Task: estimate the HSE result for BaCuGe2 (R-3m) (remark: doubtful: the average over energy may be far from the value at the Fermi level itself, and can even change the other way).
Answer: DOS within ~0.2 eV of E_F 0.287 states/eV per atom

Q: What does HSE give for triclinic ZnCdSn2P3As (No. 1)?
A: The calculated bandgap energy is 1.13 eV.

Task: estimate the r²SCAN result for rhombohedral Hf2TaCN (No. 160).
Answer: ρ(300 K) 25.4 μΩ-cm

Q: What does r²SCAN give for trigonal Mg2Zn2S3Te (No. 156) (lattice parameters set to Cd2Zn2S3Te values)?
A: The average nearest-neighbour interatomic distance is 2.474 Å and the avg. NN distance at the Mg site (4 neighbors) is 2.571 Å.